Within DFT (LDA), Bi_Te (site 2 of 2) in hexagonal WMo₂Se₂Te₄ (P6̄m2, #187) (1/16 substitution) (remark: doubtful) is found to have a net spin moment of the cell of 0.002 μB and a largest spin moment on one atom of 0.000 μB.
A neutral Sb vacancy (site 1 of 2) in ScBiSb2Te6 (Cm) (30-atom cell) was studied in DFT-r2SCAN (remark: doubtful), where its net spin moment of the cell equals 1.027 μB and its largest spin moment on one atom equals 0.121 μB.
V substituting for Mn in Mn2Al5 (R-3m) (1 in 8) was studied in DFT (LDA) (remark: doubtful), where its net spin moment of the cell equals 0.000 μB.
Within DFT-PBEsol, neutral Kᵢ in rhombohedral RbK₂LaBr₆ (R3, #146) (40-atom supercell) (remark: doubtful: the moment doesn't fit the electron count, so bands are partly filled on this k-mesh) is found to have a net spin moment of the cell of 0.750 μB and a largest spin moment on one atom of 0.202 μB.
Se_Br (next to 1 Li) in triclinic LiSnBr₃ (P1̄, #2) (1/18 substitution) was studied in N12, where its net spin moment of the cell equals 1.002 μB and its largest spin moment on one atom equals 0.240 μB.
Within r²SCAN+D3(BJ)-ATM, neutral V_Ti (site 1 of 3) in monoclinic Ti₃GeO₈ (P2, #3) (24-atom supercell) is found to have a net spin moment of the cell of 4 μB and a largest spin moment on one atom of 0.754 μB.
S substituting for Br in Rb2SeBr4 (I4/mmm) (1 in 16) was studied in DFT-PBEsol, where its net spin moment of the cell equals 1 μB and its largest spin moment on one atom equals 0.260 μB.
V substituting for Hf in HfZr2SnSe8 (P-3m1) (1 in 4) was studied in rVV10 (remark: doubtful: the moment doesn't fit the electron count, so bands are partly filled on this k-mesh), where its net spin moment of the cell equals 1.16 μB and its largest spin moment on one atom equals 1.374 μB.